Calculations on cubic perovskite silver tantalate (+1.5% biaxial strain in the (001) plane) with DFT-PBEsol yield a hole effective mass m_h* harmonically averaged over directions of 1.580 mₑ, a total energy per atom referenced to zero strain of 8.223 meV/atom and a mean in-plane normal stress in the tension-positive convention of 7.071 GPa.

With HSE06@PBE, we obtain for orthorhombic Pt3Cs2S2Se2 in Fmm2 a computed min. direct gap of 2.513 eV.

With DFT-PBE, we obtain for cubic cobalt in Fm-3m a Θ_D (elastic) of 497.0 K. In the lab, Co (Fm-3m) shows a Debye temperature of 410 K (cubic).

With DFT-PBE, we obtain for MoCu in P4/nmm an electronic density of states near the Fermi level (within about 0.2 eV) of 0.577 states/eV per atom and an average Fermi velocity of 4.014 10⁵ m/s.

Calculations on Ca2SnO4 in Pbam (+3.6% shear strain between [100] and [010]) with GLLB-SC yield a computed min. direct gap of 5.649 eV. Measurements on unstrained Ca2SnO4 (Pbam) find a band gap of 5.05 eV.

Calculations on NbW2Mo in P2/m with TPSS yield an electronic density of states near the Fermi level (within about 0.2 eV) of 0.418 states/eV per atom and an average Fermi velocity of 7.590 10⁵ m/s.

With DFT-r2SCAN, we obtain for rhombohedral FeNi3 in R-3m an electronic density of states near the Fermi level (within about 0.2 eV) of 0.916 states/eV per atom, an average Fermi velocity of 3.507 10⁵ m/s, a spin polarisation of the electronic states near the Fermi level of -69.80 % and a maximum local spin moment of 2.802 μB. In the lab, FeNi3 (Pm-3m) shows an ordered moment of 3 μB (for Fe, ordered alloy, approximate value, neutron scattering).

Calculations on rhombohedral ordered Cd0.625Zn0.375S0.125Se0.875 in R3m with vdW-DF-cx yield a computed energy band gap of 0.64 eV.